| Compound | System | Functional | Germanium-73 quadrupole coupling constant (QCC) [MHz] | Asymmetry of the EFG tensor | Site spin magnetisation (Voronoi-cell integration) [electrons] | s-projected spin magnetization within the atom's PAW sphere [electrons] | p-orbital spin population in the atom's PAW sphere [electrons] | Atomic d spin population ρd (PAW sphere) [electrons] |
|---|---|---|---|---|---|---|---|---|
| argutite (germanium(IV) oxide) | substitutional tungsten impurity at the germanium site (W_Ge), charge +1, spin 1/2, about D2h symmetry, nucleus: Ge with 6 O at 1.87 to 1.94 Å, 3.47 Å from the atom with the most spin, mean of 4 alike | HSE06 | 18.6 | 0.74 | 0.005 | 0.003 | 0.003 | 0.001 |